{"compound": "WTa4C5", "space_group": "#71", "system": "(010) facet, d_slab = 4.4 Å", "method": "DFT-PBE", "density of states within about 0.2 eV of the Fermi level [states/eV per atom]": 0.418}
{"compound": "WNbS2Se2", "space_group": "#8", "method": "DFT (LDA)", "density of states within about 0.2 eV of the Fermi level [states/eV per atom]": 0.516}
{"compound": "CuScSi", "system": "(10-10) thin film, about 11 Å thick, orientation given in the ordered crystal's axes, with cadmium in place of the outermost scandium", "method": "DFT-PBE", "density of states within about 0.2 eV of the Fermi level [states/eV per atom]": 0.499}
{"compound": "FeCo", "space_group": "#166", "system": "(10-10) facet, d_slab = 3.6 Å", "method": "DFT-PBE", "density of states within about 0.2 eV of the Fermi level [states/eV per atom]": 1.144, "spin polarisation near the Fermi level [%]": -69.54, "largest spin moment on one atom [μB]": 2.916}
{"compound": "LuNi4As2", "space_group": "P42/mnm", "system": "(001) surface, 7.4 Å film", "method": "DFT-PBEsol", "density of states within about 0.2 eV of the Fermi level [states/eV per atom]": 0.895}
{"compound": "ZrVP", "space_group": "Pnma", "system": "(001) surface, 15.6 Å film", "method": "DFT-r2SCAN", "density of states within about 0.2 eV of the Fermi level [states/eV per atom]": 0.640}
{"compound": "RuWN", "space_group": "#129", "system": "(100) facet, d_slab = 7.1 Å", "method": "PBE+rVV10L", "density of states within about 0.2 eV of the Fermi level [states/eV per atom]": 0.665}
{"compound": "Ir3Zr", "system": "(111) thin film, ~9 Å thick, outermost Ir replaced by Ru", "method": "DFT-PBE", "density of states within about 0.2 eV of the Fermi level [states/eV per atom]": 1.230, "spin polarisation near the Fermi level [%]": 0.67, "largest spin moment on one atom [μB]": 0.029}
{"compound": "NiAs-type chromium antimonide", "system": "(10-10) facet, d_slab = 6.7 Å", "method": "AM05", "density of states within about 0.2 eV of the Fermi level [states/eV per atom]": 0.667, "spin polarisation near the Fermi level [%]": 43.53, "largest spin moment on one atom [μB]": 3.058}
{"compound": "Ti2CN", "space_group": "#12", "method": "DFT-r2SCAN", "density of states within about 0.2 eV of the Fermi level [states/eV per atom]": 0.316}
{"compound": "Ag3Au", "space_group": "#166", "system": "(11-20) facet, d_slab = 8.6 Å", "method": "DFT (LDA)", "remark": "doubtful", "density of states within about 0.2 eV of the Fermi level [states/eV per atom]": 0.254}
{"compound": "CuNi", "space_group": "#12", "method": "DFT-PBE", "density of states within about 0.2 eV of the Fermi level [states/eV per atom]": 1.079, "mean Fermi velocity [10⁵ m/s]": 2.367, "spin polarisation near the Fermi level [%]": -39.88, "largest spin moment on one atom [μB]": 0.195}
{"compound": "B2 NiMn", "space_group": "Pm-3m", "system": "(110) surface, 8.1 Å film", "method": "DFT-PBEsol", "density of states within about 0.2 eV of the Fermi level [states/eV per atom]": 0.677, "spin polarisation near the Fermi level [%]": -14.13, "largest spin moment on one atom [μB]": 3.562}
{"compound": "Ti4NbN5", "space_group": "Immm", "system": "(001) surface, 7.6 Å film", "method": "PW91", "density of states within about 0.2 eV of the Fermi level [states/eV per atom]": 0.595}
{"compound": "HfSeTe", "space_group": "#156", "system": "2D form, layer count 2", "method": "DFT-PBEsol", "density of states within about 0.2 eV of the Fermi level [states/eV per atom]": 0.228}
{"compound": "CoFeB", "space_group": "#69", "system": "(110) facet, d_slab = 3.5 Å", "method": "DFT-PBEsol", "density of states within about 0.2 eV of the Fermi level [states/eV per atom]": 0.808, "spin polarisation near the Fermi level [%]": -44.77, "largest spin moment on one atom [μB]": 2.404}